Simulation summary

compound; symmetry; theory; K0 [GPa]
Cd2Cu2Ba2Te5; No. 12; DFT-PBEsol; 32